Simulation summary

| Formula | Space group | Case | Theory | Result |
|---|---|---|---|---|
| Mg1 N5 Zr4 | #71 | +3% (001) biaxial strain, out-of-plane dimension fixed | AM05 | density of states within about 0.2 eV of the Fermi level 0.268 states/eV per atom |
| Ba1 Bi1 F6 | #12 | - | r2SCAN+D3(BJ) | density of states within about 0.2 eV of the Fermi level 0.449 states/eV per atom |
| Cu1 Ga1 Mg4 | #97 | under 6 GPa pressure | SCAN | density of states within about 0.2 eV of the Fermi level 0.335 states/eV per atom |
| Cu2 Mn1 Pt1 | #123 | - | PBEsol+SOC | density of states within about 0.2 eV of the Fermi level 0.347 states/eV per atom; largest spin moment on one atom 3.791 μB; largest orbital moment on one atom, in size 0.042 μB |